DFT results

Na6LaBi3 in R-3m, temperature: 900, bands: hse06, carriers: electrons, doping: 19 by AMSET without the carriers' screening of phonons (r2SCAN's bands fitted to HSE06's, with spin-orbit coupling) → mobility of electrons at 900 K by AMSET 15 cm²/(V s), mobility of electrons at 900 K by AMSET along the second-best axis 18 cm²/(V s), share of polar phonons in the pure crystal's scattering of electrons at 900 K 96 %, rate at which polar phonons scatter electrons in the pure crystal at 900 K 231.4 per ps, mobility with 10¹⁹ electrons per cm³ at 900 K by AMSET 15 cm²/(V s), conductivity with 10¹⁹ electrons per cm³ at 900 K by AMSET 46 S/cm
AgInSiTe4 in I-4, temperature: 900, bands: hse06, carriers: electrons, doping: 19 by AMSET without the carriers' screening of phonons (r2SCAN's bands fitted to HSE06's, with spin-orbit coupling) → mobility of electrons at 900 K by AMSET 21 cm²/(V s), mobility of electrons at 900 K by AMSET along the second-best axis 24 cm²/(V s), share of polar phonons in the pure crystal's scattering of electrons at 900 K 87 %, rate at which polar phonons scatter electrons in the pure crystal at 900 K 121.7 per ps, mobility with 10¹⁹ electrons per cm³ at 900 K by AMSET 18 cm²/(V s), conductivity with 10¹⁹ electrons per cm³ at 900 K by AMSET 29 S/cm
LaIn3S6 in P2_1/m by AMSET without the carriers' screening of phonons (r2SCAN's bands fitted to HSE06's, with spin-orbit coupling) → mobility of electrons at 900 K by AMSET 14 cm²/(V s), peak power factor with electrons at 900 K by AMSET 3.0 μW/(cm K²), Seebeck coefficient with 10¹⁹ electrons per cm³ at 900 K by AMSET -307 μV/K, peak figure of merit with electrons at 900 K for an assumed lattice 0.24, mobility of electrons at 900 K by AMSET along the second-best axis 16 cm²/(V s), rate at which polar phonons scatter electrons in the pure crystal at 900 K 293.6 per ps
AgCuMgGeTe4 in I-4, temperature: 900, bands: hse06, carriers: electrons, doping: 19 by AMSET without the carriers' screening of phonons (r2SCAN's bands fitted to HSE06's, with spin-orbit coupling) → mobility of electrons at 900 K by AMSET 48 cm²/(V s), mobility of electrons at 900 K by AMSET along the second-best axis 52 cm²/(V s), share of polar phonons in the pure crystal's scattering of electrons at 900 K 78 %, rate at which polar phonons scatter electrons in the pure crystal at 900 K 54.8 per ps, mobility with 10¹⁹ electrons per cm³ at 900 K by AMSET 37 cm²/(V s), conductivity with 10¹⁹ electrons per cm³ at 900 K by AMSET 59 S/cm